- dimer-reconstructed Si(100)-(2×1) surface with each dimer atom capped by one F, etch step (*Si)SiF3 + Cl(g) → *Si• + SiClF3(g) (Cl• breaking the last Si-Si back bond; once the site has reacted with 2 F2), periodic surface cell, 1.18 nm² in area: rev-vdW-DF2//r2SCAN+rVV10 (remark: r2SCAN+rVV10 missed its lab check on barriers; a barrierless path may exist; semilocal DFT tends to lower or remove radicals' barriers) activation barrier (from the adsorbed state) 0.05 eV
- non-crystalline Ga-Zn oxide of metal composition Ga:Zn = 1:1, O atom (bonded to 1 Ga and 3 Zn; 3.01 Å from the defect) at interstitial H (charge +1; as a hydroxyl; nearest metals Ga at 2.4 Å, Zn at 2.7 Å, Ga at 2.8 Å, Zn at 2.8 Å and Ga at 3.4 Å): LAK on r2SCAN geometries (remark: such values missed their lab check; a learned potential made the glass) quadrupole coupling C_Q of ¹⁷O 2.33 MHz